Calculated properties

We ran optB88-vdW on In6PAs2Sb3 (Cm, monoclinic) ((100) in-plane biaxial strain of -0.5%) and found that its density of states within about 0.4 eV of the Fermi energy is 0.426 states/eV per atom. When YCo6Ge6 (P6/mmm, hexagonal) (in the unit cell of ScCo6Ge6) is calculated with GGA-PBEsol, the density of states within about 0.4 eV of the Fermi energy is 0.679 states/eV per atom.